Compound & Space group & Functional & Computed E_g^dir (with SOC) [eV] \\
\hline
BaAgBiSe3 & P21/m & r2SCAN+rVV10 & 0.70 \\
PbS2H2 & #6 & r2SCAN & 1.26 \\
Pb2K2RbF7 & #12 & r2SCAN & 4.07 \\
LaSb3S6 & #11 & r2SCAN+rVV10 & 1.12 \\
ClO2SbF6 & #13 & r2SCAN+rVV10 & 2.71 \\
Ac6UO12 & R-3 & r2SCAN & 1.91 \\
V3BiSr3O12 & #12 & r2SCAN & 3.13 \\
CdTl3K3F8 & #166 & r2SCAN & 3.92 \\
ThAlCsTe4 & #11 & r2SCAN+rVV10 & 1.53 \\
SnGaCuSe4 & #82 & r2SCAN+rVV10 & 0.71 \\
BaSbTe2F & #129 & r2SCAN+rVV10 & 0.07 \\
ZnNaRbTe2 & #15 & r2SCAN+rVV10 & 2.16 \\
Sn2TlLiI6 & #146 & r2SCAN+rVV10 & 1.37 \\
PbBaK2F8 & #10 & r2SCAN & 2.71 \\
sørensenite (Na4Be2SnSi6O18·2H2O) & - & r2SCAN & 5.00 \\
SnNaCsI6 & #149 & r2SCAN+rVV10 & 1.17 \\